{"formula": "a-SiO2 (4.1 OH/nm²)", "case": "C atom (in a molecule with no bond to the surface; bonded to N and 3 C; one of 2 alike) of intact adsorbed SiH2(NHtBu)2, coverage = 0.69/nm2", "xc": "r²SCAN+rVV10", "remark": "one small patch, and a learned potential made the glass; the surface is metastable, as it has a lower form", "d_C-N [Å]": 1.48, "shortest C-C bond distance [Å]": 1.52, "longest C–C bond length [Å]": 1.53, "Δz above the uppermost heavy atom of the adsorbate-free surface [Å]": 0.2}
{"formula": "baddeleyite-type HfO2", "case": "nitrogen–carbon defect pair (N_O–C_O), charge state +3, 3-fold coordinated O site, C1 symmetry", "xc": "RPBE at r²SCAN's lattice", "bond length r(C–N) in the defect centre [Å]": 1.191}
{"formula": "beta-Si3N4", "case": "carbon–boron defect pair (C_Si–B_Si), charge state 0, C1 symmetry", "xc": "RPBE at r²SCAN's lattice", "defect bond length d_C-N (shortest) [Å]": 1.356, "interatomic distance d_B–N from the defect B, averaged over 3 adjacent N atoms [Å]": 1.574}
{"formula": "alpha-Al2O3", "sg": "No. 167", "case": "nitrogen–carbon defect pair (N_O–C_O), charge state +3, C1 symmetry", "xc": "HSE06 at r²SCAN's lattice", "bond length r(C–N) in the defect centre [Å]": 1.285}
{"formula": "beta-Ga2O3", "sg": "No. 12", "case": "nitrogen–carbon defect pair (N_O–C_O), charge -1, at a 3-fold site of O, C1 but nearly Cs symmetry", "xc": "HSE06 at r²SCAN's lattice", "bond length r(C–N) in the defect centre [Å]": 1.550}